Simulation summary

formula & space group & case & theory & remark & surface formation energy [J/m^2] \\
\hline
SrMgPtGa₂ & Imm2, no. 44 & (100) surface plane, 8.7 Å film & HSE06 hybrid DFT & doubtful: it includes the strain energy of another functional's geometry & 1.0 \\
Mg3V2O8 & R-3m & (0001) surface, 4.6 Å film & SevenNet-0 (machine-learned potential) & - & 1.5 \\
TaW₂ & C2/m, no. 12 & (100) surface plane, 9.6 Å film & optPBE-vdW & doubtful: it includes the strain energy of another functional's geometry & 3.8 \\
CaPtAl & P4/nmm, no. 129 & (100) surface plane, 8.4 Å film & AM05 & doubtful: it includes the strain energy of another functional's geometry & 1.2 \\
CsNa2H2F & Immm & (010) surface, 9.2 Å film & PET-MAD-S 1.6 (machine-learned potential) & - & 0.3 \\
Mg₈Ga & I4/mmm, no. 139 & (001) surface plane, 4.4 Å film & WC & doubtful: it includes the strain energy of another functional's geometry & 0.8 \\
Cu₁₁Al & P-62m, no. 189 & (10-10) surface plane, 11.4 Å film & HSE06 hybrid DFT & doubtful: it includes the strain energy of another functional's geometry & 1.6 \\
TaNb₂W₈ & C2/m, no. 12 & (110) surface plane, 9.3 Å film & r2SCAN meta-GGA & - & 3.9 \\